According to TASK, a C vacancy with 3 N in place of 3 Si beside it near the interface of SiO2 on the polar faces of 4H-SiC (in the 4H-SiC, 3.8 Å away from interface 1 with SiO2, Si face (0001)) (remark: one site in one model; shallow levels aren't counted; the defect moves or rebonds away from this site; includes a wider rearrangement of the stack; probably a metastable form; a broken-symmetry spin state) has a stable charge state at the VBM of 4H-SiC of 3 e and a defect charge state with the Fermi level at the conduction band edge of 4H-SiC of -3 e.